Compound & Method & Remark & Result \\
\hline
amorphous Si69Zn31 oxide & r2SCAN+rVV10 & a learned potential made the glass & mean Born charge (O) -1.67 e; mean Born charge (Si) 3.20 e; mean Born charge (Zn) 1.98 e \\
glassy H39Si22N21C18 (density 2.007 g/cm³) & r2SCAN+rVV10 & a learned potential made the glass & mean Born charge (C) -0.62 e; mean Born charge (H) -0.02 e; mean Born charge (N) -2.32 e; mean Born charge (Si) 2.73 e \\